r2SCAN+rVV10 run on rhombohedral Sn2EuI6 [R-3m, rhombohedral], 151Eu Mössbauer spectrum finished: Eu Mössbauer shift δ (w.r.t. EuF3) = -13.0 mm/s, nuclear quadrupole coupling constant of europium = -0.45 mm/s, Eu-site V_zz = -0.36 ×10²¹ V/m², Eu-site field-gradient asymmetry parameter = 0.00
r²SCAN run on hexagonal SnHgEu [P6_3mc, hexagonal], 151Eu Mössbauer spectrum finished: Eu Mössbauer shift δ (w.r.t. EuF3) = -10.8 mm/s, nuclear quadrupole coupling constant of europium = 1.47 mm/s, Eu-site V_zz = 1.17 ×10²¹ V/m², Eu-site field-gradient asymmetry parameter = 0.00
r²SCAN run on A-site-ordered perovskite Mn4Cu3EuO12, 151Eu Mössbauer spectrum finished: Eu Mössbauer shift δ (w.r.t. EuF3) = -2.6 mm/s
r²SCAN run on cubic Pt4EuGe12 [Im-3, cubic], 151Eu Mössbauer spectrum finished: Eu Mössbauer shift δ (w.r.t. EuF3) = -11.3 mm/s, nuclear quadrupole coupling constant of europium = -0.09 mm/s
r²SCAN run on tetragonal Eu4Na5Si4O16F [I-4, tetragonal], 151Eu Mössbauer spectrum finished: Eu Mössbauer shift δ (w.r.t. EuF3) = 1.4 mm/s
r²SCAN run on SrEuAg2Te2F2 [P4mm], 151Eu Mössbauer spectrum finished: Eu Mössbauer shift δ (w.r.t. EuF3) = -14.1 mm/s, nuclear quadrupole coupling constant of europium = 10.33 mm/s, Eu-site V_zz = 8.22 ×10²¹ V/m², Eu-site field-gradient asymmetry parameter = 0.00
r²SCAN run on tetragonal EuBa [P4/nmm, tetragonal], 151Eu Mössbauer spectrum finished: Eu Mössbauer shift δ (w.r.t. EuF3) = -6.6 mm/s, nuclear quadrupole coupling constant of europium = 5.66 mm/s, Eu-site V_zz = 4.50 ×10²¹ V/m², Eu-site field-gradient asymmetry parameter = 0.00
r²SCAN run on Eu6SeO12 [R-3], 151Eu Mössbauer spectrum finished: Eu Mössbauer shift δ (w.r.t. EuF3) = 1.0 mm/s
r2SCAN+rVV10 run on CsKEu2Bi2 [P4mm], 151Eu Mössbauer spectrum finished: Eu Mössbauer shift δ (w.r.t. EuF3) = -9.5 mm/s, nuclear quadrupole coupling constant of europium = 5.95 mm/s, Eu-site V_zz = 4.73 ×10²¹ V/m², Eu-site field-gradient asymmetry parameter = 0.06
r²SCAN run on trigonal TiEuSbO6 [P312, trigonal], 151Eu Mössbauer spectrum finished: Eu Mössbauer shift δ (w.r.t. EuF3) = 1.4 mm/s
r²SCAN run on LaEuIr2B2N2 [P4mm], 151Eu Mössbauer spectrum finished: Eu Mössbauer shift δ (w.r.t. EuF3) = -6.4 mm/s
r²SCAN run on cubic MnEuKH6 [F-43m, cubic], 151Eu Mössbauer spectrum finished: Eu Mössbauer shift δ (w.r.t. EuF3) = -11.5 mm/s, nuclear quadrupole coupling constant of europium = -4.19 mm/s, Eu-site V_zz = -3.34 ×10²¹ V/m², Eu-site field-gradient asymmetry parameter = 0.01
r2SCAN+rVV10 run on tetragonal ZnEuCl4 [I4_1/a, tetragonal], 151Eu Mössbauer spectrum finished: Eu Mössbauer shift δ (w.r.t. EuF3) = -14.4 mm/s, nuclear quadrupole coupling constant of europium = -1.04 mm/s, Eu-site V_zz = -0.83 ×10²¹ V/m², Eu-site field-gradient asymmetry parameter = 0.00
r²SCAN run on orthorhombic CuGdEuS3 [Cmcm, orthorhombic], 151Eu Mössbauer spectrum finished: Eu Mössbauer shift δ (w.r.t. EuF3) = -12.5 mm/s, nuclear quadrupole coupling constant of europium = -8.29 mm/s, Eu-site V_zz = -6.59 ×10²¹ V/m², Eu-site field-gradient asymmetry parameter = 0.76
r²SCAN run on hexagonal Sn4Cu8Eu3 [P6_3mc, hexagonal], 151Eu Mössbauer spectrum finished: Eu Mössbauer shift δ (w.r.t. EuF3) = -8.5 mm/s, nuclear quadrupole coupling constant of europium = 7.30 mm/s, Eu-site V_zz = 5.81 ×10²¹ V/m², Eu-site field-gradient asymmetry parameter = 0.98
r²SCAN run on tetragonal Ga4Eu [I4/mmm, tetragonal], 151Eu Mössbauer spectrum finished: Eu Mössbauer shift δ (w.r.t. EuF3) = -11.1 mm/s, nuclear quadrupole coupling constant of europium = 4.11 mm/s, Eu-site V_zz = 3.27 ×10²¹ V/m², Eu-site field-gradient asymmetry parameter = 0.00